First-principles data

Crystal, Symmetry, System, Functional, net magnetization [μB/atom]
AgCuAsO4, I-4, +1.5% shear strain between [100] and [001], rev-vdW-DF2, 0.1
CrGeF₆, R3̄, -, HSE06, 0.5